According to PBEsol on HSE06 geometries, the Fe$_{\mathrm{Ti}}$ defect in anatase O$_{2}$Ti (space group I4$_{1}$/amd, tetragonal) (charge 0, spin 2, about D2d symmetry, nucleus: Ti with 6 O at 1.88 to 2.01 Å, 3.04 Å from the atom with the most spin, mean of 4 alike) (remark: not checked against measurements) has a quadrupole coupling eQVzz/h of ⁴⁷Ti of 3.90 MHz.
At the DD-PBE0 on HSE06 geometries level, interstitial Ti in monoclinic HfO2 (space group P21/c) (charge +3, spin 1/2, about C1 symmetry, nucleus: Ti with 6 O at 1.89 to 2.67 Å and 2 Hf at 2.57 to 2.69 Å, part of the defect and with the most spin) (remark: not checked against measurements) shows a quadrupole coupling eQVzz/h of ⁴⁷Ti of 97.1 MHz.
At the DD-PBE0 on HSE06 geometries level, the Ti$_{\mathrm{i}}$ defect in Si (charge +1, spin 3/2, about Td symmetry, nucleus: Ti with 10 Si at 2.47 to 2.77 Å, part of the defect and with the most spin) (remark: not checked against measurements) shows a quadrupole coupling eQVzz/h of ⁴⁷Ti of 0.00 MHz.
At the DD-PBE0 on HSE06 geometries level, Ti on Si's site next to a vacancy of N in beta-Si3N4 (space group P63/m) (charge 0, spin 1/2, on the N site with 3 Si at a mean 1.73 Å, about Cs symmetry, nucleus: Ti with 4 N at 1.91 to 2.75 Å, part of the defect and with the most spin) (remark: not checked against measurements) shows a quadrupole coupling eQVzz/h of ⁴⁷Ti of 24.0 MHz.